DFT (PBEsol) predicts that La2 Mn1 O6 Sn1 (#12) (-2% [100] uniaxial strain) has a magnetic moment per atom of 0.50 μB per atom.

BLYP predicts that O6 Pt1 Sr4 (#167) (remark: doubtful) has an electron effective mass of 2.25 mₑ.

r2SCAN+D3(BJ) gives a freestanding sheet of Ca1 Cl4 Zn1 (cell parameters taken from CaCdCl$_{4}$) a calculated smallest valence-to-conduction band gap at the same k-point of 4.800 eV.

DFT (PBEsol) gives fcc iridium a bulk modulus K of 388 GPa. Experimentally, it has a bulk modulus of 364 GPa.

DFT (PBE) predicts that Ni1 Pd1 Si2 (#11) has a volume of 13.7 Å3/atom.

DFT (PBE) gives Sr2BiTaO6 (Pmm2) (on the lattice of Ca2BiTaO6) an electron effective mass of 2.45 mₑ.

DFT (PBEsol) gives Ag1 Li1 Nb1 O6 Ta1 (#146) a volume of 11.4 Å3/atom.

r2SCAN meta-GGA predicts that half-Heusler TaFeSb (F-43m) has a bulk modulus K of 189 GPa.

DFT (PBE) predicts that Ge1 Si1 Sn1 (#8) has a volume of 26.3 Å3/atom.

PBE+SOC gives indium suboxide (In$_{2}$O) (#224) a volume of 23.2 Å3/atom.

PET-OMAD-S (machine-learned potential) gives ordered In$_{0.8}$Ga$_{0.2}$Bi (#119) a lowest ω$_{opt}$(Γ) (< 0 if imaginary) of 24.71 cm^-1.

DFT (PBEsol) gives CuFeSe2 (R-3m) (started as R-3m) an enthalpy of formation of -0.06 eV/atom.

DFT (PBEsol) gives MgZn2Te3 (P63mc) a theoretical density of 5.019 g/cm3, an avg. NN distance r$_{NN}$ of 2.653 Å, a lattice constant a of 4.354 Å, a unit-cell edge length c of 21.68 Å and an average nearest-neighbor distance at the 4-coordinate Mg site of 2.748 Å.

PBEsol+SOC predicts that B2 LuIr (under biaxial strain of +1% in the (001) plane, other dimensions fixed) has a calculated E$_{gap}$ of 0.00 eV.

PBE+D3(BJ) gives Al6AsP2Sb3 (Cm) (-0.8% uniaxial strain along [001]) (remark: doubtful: it includes the strain energy of another functional's geometry) a strain energy of -0.761 meV atom⁻¹.

DFT-LDA gives ordered Mo$_{0.5}$W$_{0.5}$Se$_{1.75}$Te$_{0.25}$ (#156) a calculated smallest valence-to-conduction band gap at the same k-point of 0.961 eV.